Crystal, Space group, System, Method, Volume [Å³ per atom]
F1 Li4 O4 P1, Cc, -, r²SCAN, 9.6
Ga1 Os1, Pm-3m, ISPIN = 1, GGA-PBE, 14.1